Computed values

DD-r²SCAN gives interstitial Li in baddeleyite-type HfO2 (overall spin moment 1 μB when the defect charge is 0, 0 μB when it is -1) (remark: one charge is never the lowest (negative U); such barriers missed their lab check, and real ones can be far lower) a classical capture barrier from the configuration-coordinate curves (electron capture at charge 0) of 0.01 eV and a Marcus capture barrier (electron capture at charge 0) of 0.02 eV.

DFT-HSE06 gives a pair made of a Si antisite on the N site and a N vacancy in β-Si3N4 (N sites: CN = 3 to Si, d_avg = 1.74 Å, and CN = 3 to Si, d_avg = 1.74 Å, M = 0 μB (q = 0), 1 μB (q = -1), metastable at q = 0) (remark: one charge is never the lowest (negative U); from an extrapolated curve; such barriers missed their lab check, and real ones can be far lower) a classical capture barrier from the configuration-coordinate curves (hole capture at charge -1) of 2.12 eV.